With harmonic transition-state theory on rev-vdW-DF2, we obtain for the reaction CH2CHC* → CHCHC* + H* on Ir(100) (remark: this method missed its lab check on barriers) a log10 of the forward rate constant in s⁻¹ (200 °C) of 8.3, a log10 of the forward rate constant in s⁻¹ (300 °C) of 9.1, a log10 of the forward rate constant in s⁻¹ (400 °C) of 9.6 and a log10 of the backward rate constant in s⁻¹ (300 °C, per site at unit coverages) of 6.5.

Calculations on the reaction Cu(iPr-amd)* → Cu(CH3CH(CH2)NC(CH3)NCH(CH3)CH3)* + H* on Al-terminated θ-CuAl2(001) precovered with 2.7 CH3CH(CH2)CH3 per nm² (1.83 nm² cell, iPr-amd: N,N'-diisopropylacetamidinate) with harmonic transition-state theory on optB88-vdW//rev-vdW-DF2 (remark: the same calculation in rev-vdW-DF2 missed its lab check on clean surfaces' barriers; the surface itself rearranges; the layer rearranges into a lower form than its reference; counts from the reactant's rearranged layer; the search may have missed a lower arrangement of the layer; may be too fast, as any rise to the separated fragments isn't counted) yield a log10 of the forward rate constant in s⁻¹ (200 °C) of -5.9, a log10 of the forward rate constant in s⁻¹ (300 °C) of -2.7 and a log10 of the forward rate constant in s⁻¹ (400 °C) of -0.5.

Calculations on the reaction CO* → C* + O* on Si-terminated tetragonal WSi2(112) precovered with 9.6 CO per nm² (1.24 nm² cell) with harmonic transition-state theory on optB88-vdW//rev-vdW-DF2 (remark: the same calculation in rev-vdW-DF2 missed its lab check on clean surfaces' barriers; the surface itself rearranges; an adsorbed state may be short-lived; the layer has a lower arrangement that the search missed; the search may have missed a lower arrangement of the layer; may include a further rebuilding of the surface; the layer is metastable) yield a log10 of the forward rate constant in s⁻¹ (200 °C) of 3.3, a log10 of the forward rate constant in s⁻¹ (300 °C) of 4.8 and a log10 of the forward rate constant in s⁻¹ (400 °C) of 5.9.

With harmonic transition-state theory on rev-vdW-DF2, we obtain for the reaction Zr(C2H5)F3* → Zr(C2H4)F3* + H* on Al-terminated D023-ZrAl3(110) (remark: this method missed its lab check on barriers; the barrier may be too low, as DFT didn't follow the whole path) a log10 of the forward rate constant in s⁻¹ (200 °C) of 7.9, a log10 of the forward rate constant in s⁻¹ (300 °C) of 8.8, a log10 of the forward rate constant in s⁻¹ (400 °C) of 9.4 and a log10 of the backward rate constant in s⁻¹ (300 °C, per site at unit coverages) of 8.6.